First-principles data

At the r2SCAN level, an O self-interstitial (O<sub>i</sub>) in rhombohedral Cs<sub>20</sub>K<sub>6</sub>Si<sub>6</sub>O<sub>25</sub> (R3, rhombohedral) shows a binding energy of one added O atom of 1.38 eV, a volume that one added O atom takes up of 0.5 Å³ and a change of the cell's net moment with one O atom added of 0.00 μB.

At the r2SCAN level, interstitial O in rhombohedral KNbO3 (R3m) shows a binding energy of one added O atom of -1.51 eV, a volume that one added O atom takes up of 11.4 Å³ and a change of the cell's net moment with one O atom added of 0.00 μB.

According to r2SCAN, an O self-interstitial (O<sub>i</sub>) in triclinic Cs<sub>8</sub>Nb<sub>2</sub>O<sub>9</sub> (P-1, triclinic) has a binding energy of one added O atom of 1.18 eV, a volume that one added O atom takes up of 25.3 Å³ and a change of the cell's net moment with one O atom added of 0.00 μB.

At the r2SCAN level, interstitial O (O<sub>i</sub>) in tetragonal Nb<sub>3</sub>Os (P4/mmm, tetragonal) shows a binding energy of one added O atom of 2.16 eV, a volume that one added O atom takes up of 8.9 Å³ and a change of the cell's net moment with one O atom added of 0.00 μB.

At the r2SCAN level, interstitial O (O<sub>i</sub>) in cubic Hf<sub>8</sub>Ni<sub>9</sub>Sn<sub>8</sub> (F-43m, cubic) shows a binding energy of one added O atom of 1.75 eV, a volume that one added O atom takes up of 9.9 Å³ and a change of the cell's net moment with one O atom added of 0.00 μB.

At the r2SCAN level, an O self-interstitial (O<sub>i</sub>) in orthorhombic Rb<sub>2</sub>CdO<sub>2</sub> (Pbcn, orthorhombic) shows a binding energy of one added O atom of 0.34 eV, a volume that one added O atom takes up of 12.1 Å³ and a change of the cell's net moment with one O atom added of 0.00 μB.

At the r2SCAN level, an O self-interstitial (O<sub>i</sub>) in triclinic Na<sub>9</sub>Li<sub>19</sub>Si<sub>7</sub>O<sub>28</sub> (P1, triclinic) shows a binding energy of one added O atom of 0.08 eV, a volume that one added O atom takes up of 11.6 Å³ and a change of the cell's net moment with one O atom added of 0.00 μB.

According to r2SCAN, an O self-interstitial (O<sub>i</sub>) in monoclinic Cs<sub>3</sub>SbO<sub>4</sub> (P2<sub>1</sub>/m, monoclinic) has a binding energy of one added O atom of -0.73 eV, a volume that one added O atom takes up of 5.2 Å³ and a change of the cell's net moment with one O atom added of 0.00 μB.

At the r2SCAN level, an O self-interstitial (O<sub>i</sub>) in monoclinic KNaZnO<sub>2</sub> (C2/c, monoclinic) shows a binding energy of one added O atom of 0.00 eV, a volume that one added O atom takes up of 11.6 Å³ and a change of the cell's net moment with one O atom added of 0.00 μB.

At the r2SCAN level, an O self-interstitial (O<sub>i</sub>) in orthorhombic K<sub>3</sub>PO<sub>4</sub> (Pnma, orthorhombic) shows a binding energy of one added O atom of -1.02 eV, a volume that one added O atom takes up of 10.7 Å³ and a change of the cell's net moment with one O atom added of 0.00 μB.

According to r2SCAN, an O self-interstitial (O<sub>i</sub>) in monoclinic GdYAc<sub>2</sub>O<sub>6</sub> (P2<sub>1</sub>/c, monoclinic) has a binding energy of one added O atom of -0.38 eV, a volume that one added O atom takes up of 9.3 Å³ and a change of the cell's net moment with one O atom added of 0.00 μB.

At the r2SCAN level, an O self-interstitial (O<sub>i</sub>) in Ca<sub>2</sub>GdTaO<sub>6</sub> double perovskite shows a binding energy of one added O atom of -0.63 eV, a volume that one added O atom takes up of 9.1 Å³ and a change of the cell's net moment with one O atom added of 0.00 μB.

According to r2SCAN, an O self-interstitial (O<sub>i</sub>) in 2H-CuInO<sub>2</sub> (P6<sub>3</sub>/mmc, hexagonal) has a binding energy of one added O atom of 0.75 eV, a volume that one added O atom takes up of 1.8 Å³, a change of the cell's net moment with one O atom added of 2 μB and a size of the change of volume on adding one O atom of 1.8 Å³.

At the r2SCAN level, an O self-interstitial (O<sub>i</sub>) in palmierite-type Ba<sub>3</sub>Nb<sub>2</sub>O<sub>8</sub> shows a binding energy of one added O atom of -0.42 eV, a volume that one added O atom takes up of 0.3 Å³ and a change of the cell's net moment with one O atom added of 0.00 μB.

According to r2SCAN, interstitial O (O<sub>i</sub>) in half-Heusler TiNiSn has a binding energy of one added O atom of 1.53 eV, a volume that one added O atom takes up of 12.2 Å³ and a change of the cell's net moment with one O atom added of 0.00 μB.

According to BEEF-vdW, interstitial O (O<sub>i</sub>) in hexagonal Nb<sub>5</sub>CuSn<sub>3</sub> (P6<sub>3</sub>/mcm, hexagonal) has a binding energy of one added O atom of 1.44 eV, a volume that one added O atom takes up of 12.0 Å³ and a change of the cell's net moment with one O atom added of 0.00 μB.